orthorhombic AuNi4In in Cmmm, No. 65 | r2SCAN | compression modulus 178 GPa
orthorhombic MnBSbO in Pmc2_1, No. 26 | PBEsol | theoretical bandgap energy 0.00 eV
tetragonal UCoP2 in P4/nmm, No. 129 | r2SCAN | average DOS within approximately ±0.2 eV of the Fermi level 0.729 states/eV per atom | spin polarization near E_F 62.10 % | largest atomic spin magnetic moment 1.742 μB
orthorhombic MgScNO in Pbcm, No. 57 | DSH | theoretical direct gap E_g,dir 3.680 eV
orthorhombic MnFeCo3Ni3 in Amm2, No. 38 | r2SCAN | magnetic moment 1.68 Bohr magnetons per atom
YFeCd5 in P4/mmm, -0.8% biaxial strain in the (110) plane | PBEsol (remark: not the ground state) | magnetic moment 0.00 Bohr magnetons per atom
orthorhombic BTe in Fmm2, No. 42 | r2SCAN+rVV10 | theoretical direct gap E_g,dir 2.658 eV
MoRu6Co in Cmm2, +1.6% uniaxial strain along [010] | r2SCAN | average DOS within approximately ±0.2 eV of the Fermi level 0.979 states/eV per atom | E_strained − E_unstrained 5.259 meV atom⁻¹ | σ_uniaxial (tensile > 0) 7.883 GPa